Calculated properties

Q: What does PET-OMAD-S (machine-learned potential) give for L12 PdPt$_{3}$?
A: The transverse acoustic velocity v$_{T}$ in polycrystalline form is 1.685 km s⁻¹ and the Debye temperature (elastic) is 231.1 K.

Q: What does MACE-MPA-0 (machine-learned potential) give for RuRh2Al3 (space group P-3m1)?
A: The transverse acoustic velocity v$_{T}$ in polycrystalline form is 4.024 km s⁻¹ and the Debye temperature (elastic) is 558.3 K.

Task: estimate the MACE-MPA-0 (machine-learned potential) result for YAl$_{3}$PN$_{3}$ (space group Cm).
Answer: transverse acoustic velocity v$_{T}$ in polycrystalline form 4.132 km s⁻¹ and Debye temperature (elastic) 568.9 K

Task: estimate the DFT-PBE result for K$_{2}$BiSbO$_{6}$ (space group R3).
Answer: transverse acoustic velocity v$_{T}$ in polycrystalline form 2.327 km s⁻¹ and Debye temperature (elastic) 300.7 K

Q: What does SevenNet-l3i5+D3(BJ) (machine-learned potential) give for Mg$_{3}$Zn$_{2}$CdS$_{3}$Se$_{3}$ (space group P31m)?
A: The transverse acoustic velocity v$_{T}$ in polycrystalline form is 2.065 km s⁻¹ and the Debye temperature (elastic) is 242.0 K.

Task: estimate the DFT-r2SCAN result for Zn$_{4}$Se$_{2}$TeS (space group I$\bar{4}$2m).
Answer: transverse acoustic velocity v$_{T}$ in polycrystalline form 2.409 km s⁻¹ and Debye temperature (elastic) 280.6 K

Q: What does Stillinger-Weber (force field) give for Zn3Cd2S4Se (space group Cm)?
A: The transverse acoustic velocity v$_{T}$ in polycrystalline form is 2.715 km s⁻¹ and the Debye temperature (elastic) is 320.2 K.

Q: What does PET-OMat-S (machine-learned potential) give for In$_{4}$Sb$_{3}$As (space group P$\bar{4}$3m)?
A: The transverse acoustic velocity v$_{T}$ in polycrystalline form is 1.859 km s⁻¹ and the Debye temperature (elastic) is 189.1 K.

Q: What does PET-OMat-S (machine-learned potential) give for Al$_{3}$InB$_{2}$N$_{6}$ (space group P1)?
A: The transverse acoustic velocity v$_{T}$ in polycrystalline form is 5.596 km s⁻¹ and the Debye temperature (elastic) is 871.6 K.

Q: What does Stillinger-Weber (force field) give for Cd$_{4}$HgTe$_{2}$Se$_{3}$ (space group Cm)?
A: The transverse acoustic velocity v$_{T}$ in polycrystalline form is 1.932 km s⁻¹ and the Debye temperature (elastic) is 206.2 K.

Q: What does DFT-PBE give for Hf$_{4}$C$_{3}$N (space group Pm$\bar{3}$m)?
A: The transverse acoustic velocity v$_{T}$ in polycrystalline form is 3.860 km s⁻¹ and the Debye temperature (elastic) is 547.9 K.

Q: What does EAM (force field) give for Ta$_{8}$CoNi$_{3}$ (space group P422)?
A: The transverse acoustic velocity v$_{T}$ in polycrystalline form is 1.827 km s⁻¹ and the Debye temperature (elastic) is 245.6 K.

Q: What does DFT-PBEsol give for InGa$_{3}$P$_{2}$As$_{2}$ (space group Pm)?
A: The transverse acoustic velocity v$_{T}$ in polycrystalline form is 2.890 km s⁻¹ and the Debye temperature (elastic) is 338.2 K.

Task: estimate the rigid-ion Morse (force field) result for Li$_{4}$ZrTiSi$_{2}$O$_{10}$ (space group P4mm) (remark: doubtful: it relaxed to a cell whose proportions differ from the given one's by over 8%).
Answer: transverse acoustic velocity v$_{T}$ in polycrystalline form 5.228 km s⁻¹ and Debye temperature (elastic) 794.6 K

Task: estimate the MACE-MPA-0 (machine-learned potential) result for NaLi$_{3}$Cu$_{4}$O$_{4}$ (space group Imm2).
Answer: transverse acoustic velocity v$_{T}$ in polycrystalline form 2.693 km s⁻¹ and Debye temperature (elastic) 379.7 K

Task: estimate the PBEsol+D3(BJ) result for Cd$_{2}$TeS (space group P$\bar{4}$m2).
Answer: transverse acoustic velocity v$_{T}$ in polycrystalline form 1.547 km s⁻¹ and Debye temperature (elastic) 170.0 K

Task: estimate the DFT-PBEsol result for Fe$_{6}$AlInC$_{2}$ (space group Fm$\bar{3}$m) (remark: doubtful).
Answer: transverse acoustic velocity v$_{T}$ in polycrystalline form 3.729 km s⁻¹ and Debye temperature (elastic) 564.3 K

Q: What does PET-OMAD-S (machine-learned potential) give for HfSc$_{2}$N$_{3}$ (space group Immm)?
A: The transverse acoustic velocity v$_{T}$ in polycrystalline form is 4.785 km s⁻¹ and the Debye temperature (elastic) is 701.9 K.

Task: estimate the DFT-r2SCAN result for MgTaVO$_{6}$ (space group Amm2).
Answer: transverse acoustic velocity v$_{T}$ in polycrystalline form 2.268 km s⁻¹ and Debye temperature (elastic) 304.0 K

Task: estimate the CHGNet 0.3.0 (machine-learned potential) result for VSn$_{3}$O$_{8}$ (space group Immm).
Answer: transverse acoustic velocity v$_{T}$ in polycrystalline form 2.812 km s⁻¹ and Debye temperature (elastic) 411.4 K

Task: estimate the PET-OMat-S (machine-learned potential) result for Hf$_{2}$NbMo$_{3}$N$_{6}$ (space group P$\bar{6}$2m).
Answer: transverse acoustic velocity v$_{T}$ in polycrystalline form 4.216 km s⁻¹ and Debye temperature (elastic) 630.0 K

Q: What does DFT-PBE give for YScP2O8 (space group I-4m2)?
A: The transverse acoustic velocity v$_{T}$ in polycrystalline form is 4.021 km s⁻¹ and the Debye temperature (elastic) is 592.8 K.

Q: What does PET-OMAD-S (machine-learned potential) give for Cd$_{3}$ZnTe$_{3}$Se (space group R3m)?
A: The transverse acoustic velocity v$_{T}$ in polycrystalline form is 1.649 km s⁻¹ and the Debye temperature (elastic) is 175.4 K.

Q: What does PET-OMat-S (machine-learned potential) give for SrEuSi$_{3}$Ge (space group Imm2)?
A: The transverse acoustic velocity v$_{T}$ in polycrystalline form is 2.557 km s⁻¹ and the Debye temperature (elastic) is 298.6 K.

Task: estimate the DFT-PBEsol result for HfGeZrTiO8 (space group P2).
Answer: transverse acoustic velocity v$_{T}$ in polycrystalline form 3.013 km s⁻¹ and Debye temperature (elastic) 436.3 K

Q: What does MACE-MPA-0 (machine-learned potential) give for Zn$_{4}$Te$_{2}$SeS (space group P$\bar{4}$2m)?
A: The transverse acoustic velocity v$_{T}$ in polycrystalline form is 2.113 km s⁻¹ and the Debye temperature (elastic) is 238.0 K.

Q: What does DFT-PBE give for Fe$_{3}$PtPd$_{2}$ (space group P4/mmm)?
A: The transverse acoustic velocity v$_{T}$ in polycrystalline form is 2.681 km s⁻¹ and the Debye temperature (elastic) is 370.9 K.

Task: estimate the MACE-MPA-0 (machine-learned potential) result for LuScSiGeO$_{7}$ (space group P1).
Answer: transverse acoustic velocity v$_{T}$ in polycrystalline form 3.411 km s⁻¹ and Debye temperature (elastic) 486.9 K

Task: estimate the PET-MAD-S 1.6 (machine-learned potential) result for Mg$_{2}$SiGeN$_{4}$ (space group Pc).
Answer: transverse acoustic velocity v$_{T}$ in polycrystalline form 5.155 km s⁻¹ and Debye temperature (elastic) 761.8 K

Q: What does CHGNet 0.3.0 (machine-learned potential) give for Li$_{4}$Mn$_{3}$FeAs$_{4}$O$_{16}$ (space group Pm) (remark: not the ground state)?
A: The transverse acoustic velocity v$_{T}$ in polycrystalline form is 2.301 km s⁻¹ and the Debye temperature (elastic) is 335.5 K.

Q: What does SevenNet-0 (machine-learned potential) give for Cs$_{4}$Ga$_{3}$BSe$_{12}$ (space group P1)?
A: The transverse acoustic velocity v$_{T}$ in polycrystalline form is 0.745 km s⁻¹ and the Debye temperature (elastic) is 77.07 K.

Task: estimate the DFT-PBEsol result for Ti2N2O (space group Cc).
Answer: transverse acoustic velocity v$_{T}$ in polycrystalline form 4.635 km s⁻¹ and Debye temperature (elastic) 710.2 K